Calculated properties

We ran PBEsol on Zr$_2$MnB$_4$ (Immm) and found that its energy of mixing from Zr3B4 and Mn3B4 in the Immm structure is 232.7 meV/atom, its Poisson's ratio (Hill average) is 0.243, its longitudinal speed of sound in a polycrystal is 7.468 km/s, its transverse speed of sound in a polycrystal is 4.353 km/s and its elastic Debye temperature is 652.2 K.